First-principles data

According to RPBE molecular dynamics, one impact of a neutral 25 eV O atom on amorphous SiO2 (1.4 free OH nm⁻²) (incident along the normal, aimed at a point 0.1 Å from the highest Si atom, on a line that passes 1.28 Å from O at the top and 1.96 Å from H 0.1 Å above the top, slab at 0 K) (remark: not checked against measurements; one trajectory, not a mean; a learned potential made the glass) has a number of slab bonds broken and not re-formed between the remaining atoms after relaxation of 0.00. According to r²SCAN molecular dynamics, one impact of a neutral 50 eV Ar atom on p(2×2) asymmetric-dimer model of clean Si(100) (incident at 30° from the normal, on a line that passes 0.69 Å from Si at the top and 1.27 Å from Si 1.4 Å below the top, slab at 0 K) (remark: not checked against measurements; not converged with the k-mesh; one trajectory, not a mean) has a number of slab bonds broken and not re-formed between the remaining atoms after relaxation of 18 and a number of bonds formed in the slab between the remaining atoms after relaxation of 23. At the RPBE molecular dynamics level, one impact of a neutral 25 eV Ne atom on one-layer-thick 2D MoS2 (incident along the normal, on a line that passes 1.44 Å from S at the top and 1.89 Å from S at the top, slab at 0 K) (remark: not checked against measurements; one trajectory, not a mean) shows a final number of broken substrate bonds of 0.00. At the r²SCAN molecular dynamics level, one impact of a neutral 50 eV Ar atom on clean Ru(0001) (incident along the normal, on a line that passes 1.49 Å from Ru at the top and 1.54 Å from Ru at the top, slab at 0 K) (remark: not checked against measurements; one trajectory, not a mean) shows a final number of broken substrate bonds of 0.00. At the RPBE molecular dynamics level, one impact of a neutral 15 eV Ar atom on monoclinic HfO2(-111) after chlorination, with terminal and bridging Cl densities of 2.3 and 6.9 per nm² (incident along the normal, aimed at a point 0.1 Å from the highest Hf atom, on a line that passes 0.10 Å from Hf at the top and 1.27 Å from O 1.5 Å below the top, slab at 0 K) (remark: not checked against measurements; one trajectory, not a mean) shows a number of slab bonds broken and not re-formed between the remaining atoms after relaxation of 1 and a number of bonds formed in the slab between the remaining atoms after relaxation of 0.00.